Calculated properties

crystal; system; functional; remark; quadrupole coupling C_Q of ¹⁷O [MHz]; field-gradient asymmetry η
InGaZnO4 in a low-density amorphous state at 4.75 g/cm³; "O atom (bonded to 3 In and 1 Ga; to 2 In and 1 Ga without the defect; 2.83 Å from the defect) at interstitial H (charge -1; as H on metal; nearest metals In at 1.7 Å, Zn at 3.2 Å, Ga at 3.4 Å, Ga at 3.7 Å and Zn at 3.8 Å)"; r²SCAN; "such values missed their lab check; a learned potential made the glass; usually not the lowest form at this charge"; -3.11; 0.46